DFT (PBEsol) gives orthorhombic BiAu2Ba4P [Pmmm] a Hill-averaged shear modulus GH of 21.51 GPa, a Young's modulus (Voigt–Reuss–Hill average) of 54.54 GPa, a second-order elastic constant C11 of 66.06 GPa, a second-order elastic constant C12 of 27.43 GPa, a second-order elastic constant C13 of 22.85 GPa and a second-order elastic constant C33 of 73.92 GPa.
PET-OMat-S (machine-learned potential) predicts that monoclinic PdCo3Ca2Ge2P2 [C2] has a Hill-averaged shear modulus GH of 51.79 GPa, a Young's modulus (Voigt–Reuss–Hill average) of 131.0 GPa, a Voigt-Reuss-Hill Poisson ratio ν_VRH of 0.265, a polycrystalline P-wave velocity of 5.223 km/s, a transverse wave speed cT in a polycrystalline solid of 2.954 km/s and a Debye characteristic temperature from elastic data of 388.4 K.
DFT (PBEsol) predicts that tetragonal Ru5MoSi4 [P4/mmm] has a Hill-averaged shear modulus GH of 122.1 GPa, a Young's modulus (Voigt–Reuss–Hill average) of 320.4 GPa, a second-order elastic constant C11 of 530.9 GPa, a second-order elastic constant C12 of 148.0 GPa, a second-order elastic constant C13 of 178.5 GPa and a second-order elastic constant C33 of 486.2 GPa.
r2SCAN+rVV10 predicts that trigonal MoWTiSe6 [P3m1] has a Hill-averaged shear modulus GH of 29.72 GPa, a Young's modulus (Voigt–Reuss–Hill average) of 73.60 GPa, a second-order elastic constant C11 of 170.3 GPa, a second-order elastic constant C12 of 48.49 GPa, a second-order elastic constant C13 of 12.43 GPa and a second-order elastic constant C33 of 41.77 GPa.